- SnTi<sub>3</sub>O<sub>8</sub> (No. 21): r²SCAN+D3(BJ)-ATM mixing energy relative to TiO<sub>2</sub> and SnO<sub>2</sub> in the I41/amd structure 21.93 meV atom⁻¹
- SnTiO<sub>4</sub> (No. 119): rigid-ion Morse (force field) mixing energy relative to TiO<sub>2</sub> and SnO<sub>2</sub> in the I41/amd structure 12.22 meV atom⁻¹